Calculated properties

Fe₂MnNi₃ in Pmma, #51 (uniaxially strained by +1.5% along [001]) was studied in PET-OMat-S (machine-learned potential), where its total energy per atom referenced to zero strain equals 0.847 meV atom⁻¹ and its σ (uniaxial, tension positive) equals 1.676 GPa.